{"formula": "zinc-blende SiGe", "sg": "F-43m, #216", "case": "vacant Ge site, an ordered alloy, charge -1, spin 1/2, about Cs symmetry, nucleus: Ge with 4 Si at 2.40 to 2.47 Å, 5.62 Å from the atom with the most spin", "xc": "HSE06 hybrid DFT", "remark": "a lower, rearranged state exists; the state is in doubt; the ground state is unsure; the isotropic part lacks core polarization", "smallest-magnitude principal value of the ⁷³Ge hyperfine tensor [MHz]": -21.5, "principal HFCC A(⁷³Ge), intermediate in magnitude [MHz]": -22.2, "⁷³Ge A-tensor eigenvalue of largest magnitude [MHz]": -30.7}